Crystal	Symmetry	System	Functional	Remark	Result
Sc3PTe	P-1	neutral Sc vacancy (site 1 of 3), 30-atom cell	r²SCAN+D3(BJ)	-	average DOS within approximately ±0.4 eV of the Fermi level 0.698 states/eV per atom
I6 Nb1 Rb2	Fm-3m	-	DFT (r2SCAN)	-	average DOS within approximately ±0.4 eV of the Fermi level 0.768 states/eV per atom
B4 Fe1 Nb1	P6/mmm	Ru substitutional on Fe (Ru(Fe)), on 1 of 4 sublattice sites	hybrid DFT (HSE06)	-	average DOS within approximately ±0.4 eV of the Fermi level 0.224 states/eV per atom
Si10 Ta1 V2 W2	I4/mmm	Mo substitutional on W (Mo(W)), 25% Mo doping	DFT (PBEsol)	-	average DOS within approximately ±0.4 eV of the Fermi level 0.290 states/eV per atom
Ga1 In3 Pd4 Sr2	P-4m2	Y substitutional on Sr (Y(Sr)), on 1 of 8 sublattice sites	hybrid DFT (HSE06)	-	average DOS within approximately ±0.4 eV of the Fermi level 0.399 states/eV per atom
L12 TiAl3	Pm-3m	Mg substituting for Al, 1 in 24	hybrid DFT (HSE06)	-	average DOS within approximately ±0.4 eV of the Fermi level 0.431 states/eV per atom
Cr2As	P4/nmm	Mn substituting for Cr (9-fold site), 1 in 16	HSE03	doubtful: the run may have ended in a false, metastable or unconverged electronic or spin state	average DOS within approximately ±0.4 eV of the Fermi level 0.344 states/eV per atom; spin polarisation near the Fermi level 48.54 %; total spin moment per cell 49.23 μ_B; largest on-site spin moment 4.285 μ_B
B11 TiAu	P4/nmm	Zr substitutional on Au (Zr(Au)), 25% Zr doping	hybrid DFT (HSE06)	-	average DOS within approximately ±0.4 eV of the Fermi level 0.786 states/eV per atom